Simulation summary

Calculations on a neutral S-on-Sb antisite (S_Sb) (site 2 of 3) in InSb₃S₆ (Cm) (30 atoms per supercell, pure elements as reference) with PET-MAD-S 1.6+D3(BJ) (machine-learned potential) yield an energy of formation of 1.32 eV.
With MACE-MPA-0 (machine-learned potential), we obtain for a neutral missing As atom (v_As) (site 2 of 3) in Ga₅AlP₃As₃ (Pm) (24 atoms per supercell, pure elements as reference) an energy of formation of 2.82 eV.
Calculations on a neutral In vacancy (site 2 of 2) in In2AlP3 (P3m1) (24-atom cell, from the pure elements) with vdW-DF-C09 (remark: doubtful) yield an energy of formation of 3.72 eV.
Calculations on a neutral Si-on-Ni antisite (Si_Ni) in NiSi₃P₄ (Fmm2) ((110) biaxial strain ε = +0.75%, 32-atom cell, relative to the pure elements) with MACE-MPA-0 (machine-learned potential) yield an energy of formation of 3.17 eV.
With LDA, we obtain for a neutral native N interstitial (Nᵢ) in Ti₂N₂O (Cmc2₁) (30 atoms per supercell, pure elements as reference) (remark: doubtful: it includes the strain energy of another functional's geometry) an energy of formation of 1.74 eV.
Calculations on a neutral missing O atom (v_O) (next to 2 Ti) in BaTiO₃ (Pm) (30 atoms per supercell, pure elements as reference) with MACE-MPA-0 (machine-learned potential) yield an energy of formation of 5.10 eV.
With r2SCAN, we obtain for a neutral native Li interstitial (Liᵢ) in Li (Fm3̄m) (36 atoms per supercell, pure elements as reference) an energy of formation of 0.74 eV.
With PBEsol, we obtain for a neutral missing Ti atom (v_Ti) in ordered inverse spinel Zn₂TiO₄ (28 atoms per supercell, pure elements as reference) an energy of formation of 13.52 eV.